When tetragonal In2SbS (space group P4/mmm) is calculated with DFT (r2SCAN), the atomic volume is 25 A^3/atom.
When hexagonal WRu3 (space group P63/mmc) is calculated with r2SCAN+rVV10, the atomic volume is 14 A^3/atom.
When orthorhombic MoPd (space group Pmma) is calculated with DFT (PBEsol), the atomic volume is 15 A^3/atom.
We ran MACE-MPA-0 (machine-learned potential) on Ca4MgAg (space group P4/mmm) and found that its atomic volume is 33 A^3/atom.